Calculated properties

At the SevenNet-l3i5 (machine-learned potential) level, V6WFe (Amm2) (+1% biaxial strain in the (001) plane) shows an E_strain of 1.781 meV/atom and a direction-averaged in-plane stress σip (positive for tension) of 2.123 GPa.
According to DFT-PBEsol, orthorhombic Zr3Ir2Cu (Cmmm, #65) ([001] axis strained by -4.5%, remaining dimensions unchanged) (remark: doubtful) has an E_strain of 29.68 meV/atom.
According to DFT-PBEsol, gamma-TeO2 (P212121, #19) (+6.75% [010]/[100] shear strain) has an E_strain of 6.181 meV/atom and a shear stress of 1.938 GPa.
According to DFT-r2SCAN, tetragonal NbO2 (I41/amd, #141) (+3% equibiaxial strain in (001)) (remark: doubtful) has an E_strain of 41.66 meV/atom.
At the MACE-MPA-0 (machine-learned potential) level, rhombohedral TaNb2Co8Al (R3m, #160) (+1% uniaxial strain parallel to [0001]) shows an E_strain of 0.776 meV/atom and a stress along the uniaxial loading direction (positive for tension) of 1.971 GPa.
At the MACE-MPA-0 (machine-learned potential) level, Ti3GeN2 (P63/mmc) (-0.75% biaxial strain in the (11-20) plane) shows an E_strain of 1.770 meV/atom and a direction-averaged in-plane stress σip (positive for tension) of -3.237 GPa.
At the PET-OMAD-S (machine-learned potential) level, rhombohedral Mn5CoNi (R3m, #160) (+2% equibiaxial strain in (0001)) shows an E_strain of 13.66 meV/atom and a direction-averaged in-plane stress σip (positive for tension) of 10.23 GPa.
At the DFT-r2SCAN level, monoclinic Y2C3N6 (C2/m, #12) ([010] axis strained by +2%, remaining dimensions unchanged) shows an E_strain of 1.752 meV/atom and a stress along the uniaxial loading direction (positive for tension) of 2.587 GPa.